First-principles data

At the r2SCAN level, L21 LuCu2In shows a density of 10.12 g/cm³, an energy above competing phases of 39 meV/atom, a cohesive energy of 3.98 eV/atom and a states at Fermi level of 0.33 per eV per atom.

At the r2SCAN level, orthorhombic La2Hf3O9 [Pmc2_1] shows a density of 7.93 g/cm³, an energy above competing phases of 55 meV/atom and a cohesive energy of 7.53 eV/atom.

According to PBEsol, LiLaBiAs [P4/nmm] has a density of 7.41 g/cm³ and a states at Fermi level of 0.13 per eV per atom.

At the r2SCAN level, tetragonal KMg4InAs4 [I-4m2] shows a density of 3.49 g/cm³, an energy above competing phases of 85 meV/atom and a cohesive energy of 2.80 eV/atom.

According to PBEsol, monoclinic Pb4Er4HgTe11 [C2/m] has a density of 8.05 g/cm³.

At the r2SCAN level, orthorhombic K2PtSe2 [Immm] shows a density of 5.29 g/cm³, an energy above competing phases of -93 meV/atom and a cohesive energy of 3.57 eV/atom.

At the r²SCAN+rVV10 level, monoclinic TaO2(ClO2) [C2/m] shows a density of 5.28 g/cm³, an energy above competing phases of 231 meV/atom and a cohesive energy of 5.16 eV/atom.

At the r2SCAN level, LiBaIrH6 [F-43m] shows a density of 5.01 g/cm³ and a cohesive energy of 3.34 eV/atom.

According to optB86b-vdW, orthorhombic SnSe [Pnma] has a density of 6.07 g/cm³ and an energy above competing phases of -90 meV/atom. Measurements on it find a density of 6.18 g/cm³ (orthorhombic).

At the r2SCAN level, orthorhombic RbNaMg2F6 [Pmm2] shows a density of 3.57 g/cm³, an energy above competing phases of 28 meV/atom and a cohesive energy of 4.55 eV/atom.

At the rev-vdW-DF2 level, orthorhombic ScOI [Pmmn] shows a density of 4.52 g/cm³ and an energy above competing phases of 21 meV/atom.

At the r2SCAN level, orthorhombic V3B4 [Immm] shows a density of 5.51 g/cm³, a cohesive energy of 6.42 eV/atom and a states at Fermi level of 0.38 per eV per atom. In the lab, it shows a density of 5.46 g/cm³ (X-ray).

At the r²SCAN+rVV10 level, tetragonal CsCuMoSe4 [I-4] shows a density of 5.07 g/cm³, an energy above competing phases of 4 meV/atom and a cohesive energy of 3.85 eV/atom.

At the r2SCAN level, Ca3Zn6Ga5 [Immm] shows a density of 5.54 g/cm³, an energy above competing phases of 31 meV/atom, a cohesive energy of 2.47 eV/atom and a states at Fermi level of 0.29 per eV per atom.

According to r2SCAN, hexagonal ScNiP [P-62m] has a density of 5.37 g/cm³, a cohesive energy of 5.25 eV/atom and a states at Fermi level of 0.322 per eV per atom.

At the r²SCAN+rVV10 level, NaLiO2 [P63/mmc] shows a density of 2.59 g/cm³, an energy above competing phases of -29 meV/atom and a cohesive energy of 3.54 eV/atom.